The reaction Cl* + H* → HCl(g) (recombinative desorption) with one atom from each of two neighbouring top atoms that aren't dimerised (SiH-Cl and GeH-H) on otherwise H-covered Si(001)-2×1 (2.36 nm² cell) was studied in r2SCAN+rVV10, where its zero-point correction to the activation barrier equals -0.09 eV and its zero-point correction to the reaction energy (to the separated products) equals -0.06 eV.
The reaction O-H* + SiH2(NHtBu)2 → O-SiH(NHtBu)2* + H2 (first ligand exchange) on non-crystalline SiO2 bearing 4.1 surface OH groups per nm² (in-plane supercell area of 1.45 nm²) was studied in r2SCAN+rVV10 (remark: one patch of a glass that a learned potential made), where its zero-point correction to the activation barrier (from the adsorbed state) equals -0.09 eV, its zero-point correction to the transition-state energy (relative to the separated reactants) equals -0.06 eV, its zero-point correction to the adsorption energy before reaction equals 0.03 eV and its zero-point correction to the reaction energy (from the separated reactants to the separated products) equals -0.20 eV.
The etch step (*Ge)2(*GeCl)GeCl → the surface without it + GeCl2(g) (GeCl2 leaving, with its neighbour's Cl) on (2×1) Ge(100) with Cl on every dimer atom, one each (surface area of 1.28 nm² per cell) was studied in r2SCAN+rVV10 (remark: the saddle covers only part of the step), where its zero-point correction to the activation barrier equals -0.06 eV.
Within r2SCAN+rVV10, the etch step (*Ge)2(*SiH)Ge(OH) + H2O(g) + H2O(g) → (*Ge)2Ge(OH)2 + *SiH2 + H2O(g) (H2O breaking the Ge-Si dimer bond, with a second H2O as the proton's relay) on Si0.5Ge0.5(100)-(2×1) with one H per dimer atom (surface area of 1.22 nm² per cell) (remark: one random arrangement of the alloy; the saddle covers only part of the step) is found to have a zero-point correction to the activation barrier (from the adsorbed state) of -0.15 eV and a zero-point correction to the transition-state energy (relative to the separated reactants) of 0.05 eV.
The reaction N-H* + SiH2I2 → N-SiHI2* + H2 (first ligand exchange) on β-Si3N4(0001) surface with 6.0 NH2/nm² and 6.0 NH/nm² (in-plane supercell area of 1.50 nm²) was studied in r2SCAN+rVV10, where its zero-point correction to the activation barrier (from the adsorbed state) equals -0.19 eV, its zero-point correction to the transition-state energy (relative to the separated reactants) equals -0.10 eV, its zero-point correction to the adsorption energy before reaction equals 0.09 eV and its zero-point correction to the reaction energy (from the separated reactants to the separated products) equals -0.21 eV.
Within r2SCAN+rVV10, the reaction O-H* + MoOCl4 → O-MoOCl3* + HCl (first ligand exchange) on hydroxyl-covered α-Al2O3(0001) surface bearing 15.3 bridging OH groups nm⁻² (A = 1.37 nm² per surface cell) is found to have a zero-point correction to the activation barrier (from an intermediate) of -0.09 eV, a zero-point correction to the transition-state energy (relative to the separated reactants) of -0.14 eV, a zero-point correction to the adsorption energy before reaction of -0.02 eV and a zero-point correction to the reaction energy (from the separated reactants to the separated products) of -0.15 eV.